Calculated properties

crystal; symmetry; case; theory; result; experiment
Pt2Ni3Co3; Pmmm, orthorhombic; -; PET-OMat-S (machine-learned potential); enthalpy of formation -0.07 eV/atom; -
As2SSe2; C2/m, monoclinic; at p = 2 GPa; DFT-LDA; computed band gap E_g 0.51 eV; As2SSe2 (amorphous) at ambient pressure: optical gap 1.62 eV (298 K, photon energy where absorption coefficient is about 8 cm-1, optical transmission)